Calculated properties

Formula; System; Method; Remark; Initial-state Si 2p binding-energy shift caused by the defect (one atom 0.0 Å from the defect's centre) [eV]; Initial-state O 1s binding-energy shift caused by the defect (mean over 3 atoms 1.6 Å from the defect's centre) [eV]; Initial-state Si 2p binding-energy shift caused by the defect (one atom 3.0 Å from the defect's centre) [eV]; Initial-state O 1s binding-energy shift caused by the defect (one atom 3.0 Å from the defect's centre) [eV]; Initial-state Si 2p binding-energy shift caused by the defect (mean over 2 atoms 3.2 Å from the defect's centre) [eV]; Initial-state O 1s binding-energy shift caused by the defect (one atom 3.7 Å from the defect's centre, the lower in value of 2 sorts there) [eV]
model of the nitrided Si(001)–SiO2 interface; "Si dangling bond (backed by three O) (charge +1; 5.6 Å into the amorphous SiO2 from the interface; nearest its centre are Si at 0.0 Å, O at 1.6 Å and O at 1.6 Å) in a stack"; PBEsol on HSE06 geometries; "atoms' shifts narrowly missed their lab check; one small model of the interface"; 3.03; 2.25; 1.10; 0.87; 1.12; 0.64